Simulation summary

Task: estimate the transition-state theory on r2SCAN+rVV10 result for TaCl5 adsorbed on a full inhibitor layer of butanethiol (bound by BuSH → C4H9S* + ½ H2; 6.1 per nm²), less one molecule per cell, on clean tungsten (110) surface (1.48 nm² periodic slab model) (remark: not checked against measurements; it binds more strongly between the inhibitors; rates may be too high at low temperature; the adsorbed precursor is ionized, so this holds only at about one per cell; the reference layer relaxed to a lower form; with estimated vibrations).
Answer: Arrhenius activation energy of molecular desorption (400 °C) 0.86 eV, log10 of the prefactor of molecular desorption in s⁻¹ (400 °C) 16.7, log10 of the rate constant of molecular desorption in s⁻¹ (250 °C) 8.4, log10 of the rate constant of molecular desorption in s⁻¹ (400 °C) 10.3 and log10 of the rate constant of molecular desorption in s⁻¹ (550 °C) 11.4

Q: What does transition-state theory on optB88-vdW//r2SCAN+rVV10 give for tricarbonyl(trimethylenemethane)ruthenium adsorbed on a full inhibitor layer of aniline (bound by aniline → C6H6N* + H*; 1.7 per nm²) on bare amorphous HfO2 (1.19 nm² cell) (remark: not checked against measurements; one patch of a glass that a learned potential made; with estimated vibrations)?
A: The Arrhenius activation energy of molecular desorption (250 °C) is 0.81 eV, the log10 of the rate constant of molecular desorption in s⁻¹ (150 °C) is 7.8, the log10 of the rate constant of molecular desorption in s⁻¹ (250 °C) is 9.7 and the log10 of the rate constant of molecular desorption in s⁻¹ (350 °C) is 11.0.

Q: What does transition-state theory on optB88-vdW//r2SCAN+rVV10 give for HfCl4 adsorbed on a full inhibitor layer of (dimethylamino)dimethyl(octyl)silane (bound by SiMe2(nOct)(NMe2) → SiC12H28N* + ½ H2; 1.9 per nm²), less one molecule per cell, on clean ruthenium (0001) surface (1.57 nm² periodic slab model) (remark: not checked against measurements; it binds more strongly between the inhibitors; the reference layer relaxed to a lower form; with estimated vibrations)?
A: The Arrhenius activation energy of molecular desorption (250 °C) is 0.49 eV, the log10 of the rate constant of molecular desorption in s⁻¹ (150 °C) is 10.6, the log10 of the rate constant of molecular desorption in s⁻¹ (250 °C) is 11.7 and the log10 of the rate constant of molecular desorption in s⁻¹ (350 °C) is 12.5.

Task: estimate the transition-state theory on rev-vdW-DF2//r2SCAN+rVV10 result for bis(hexafluoroacetylacetonato)copper adsorbed on a full inhibitor layer of (dimethylamino)trimethylsilane (bound by SiMe3(NMe2) + H* → SiC3H9* + C2H7N; 0.7 per nm²) on methylated a-SiO2 (SiOCH model) with 2.8 Si-CH3 and 1.4 OH per nm² (1.45 nm² periodic slab model) (remark: not checked against measurements; crowded by its periodic images; one patch of a glass that a learned potential made; the slab may have a lower form; with estimated vibrations).
Answer: Arrhenius activation energy of molecular desorption (250 °C) 0.66 eV, log10 of the rate constant of molecular desorption in s⁻¹ (150 °C) 10.7 and log10 of the rate constant of molecular desorption in s⁻¹ (250 °C) 12.2

Q: What does transition-state theory on rev-vdW-DF2//r2SCAN+rVV10 give for MoCl5 adsorbed on a full inhibitor layer of 1-octanethiol (bound by OctSH → C8H17S* + ½ H2; 5.6 per nm²), less one molecule per cell, on bare TiN(100) (1.78 nm² cell) (remark: not checked against measurements; the adsorbed precursor is ionized, so this holds only at about one per cell; the reference layer relaxed to a lower form; with estimated vibrations)?
A: The Arrhenius activation energy of molecular desorption (400 °C) is 0.78 eV, the log10 of the rate constant of molecular desorption in s⁻¹ (250 °C) is 9.3, the log10 of the rate constant of molecular desorption in s⁻¹ (400 °C) is 11.0 and the log10 of the rate constant of molecular desorption in s⁻¹ (550 °C) is 12.1.